We ran hybrid DFT (HSE06) on the C(N)-O(N) associate in h-boron nitride [#194] (at the measured lattice, charge +1, spin 1/2, about Cs symmetry, nucleus: N with 3 B at 1.43 to 1.46 Å, 2.53 Å from the atom with the most spin) and found that its isotropic ¹⁴N hyperfine coupling a is 0.78 MHz, its axial ¹⁴N hyperfine coupling b (A∥ = a + 2b) is 1.43 MHz, its quadrupole coupling eQVzz/h of ¹⁴N is -0.39 MHz, its field-gradient asymmetry η is 0.35, its net spin on the atom (in its Voronoi cell) is 0.027 electrons and its net s spin on the atom (in its PAW sphere) is 0.001 electrons.
We ran PBEsol on HSE06 geometries on Li(Al) in w-aluminum nitride (charge +1, spin 3/2, about C3v symmetry, nucleus: N with 4 Al at 1.88 to 1.90 Å, 2.93 Å from the atom with the most spin, mean of 6 alike) and found that its isotropic ¹⁴N hyperfine coupling a is 0.48 MHz, its axial ¹⁴N hyperfine coupling b (A∥ = a + 2b) is 1.03 MHz, its quadrupole coupling eQVzz/h of ¹⁴N is 0.27 MHz and its net spin on the atom (in its Voronoi cell) is 0.059 electrons.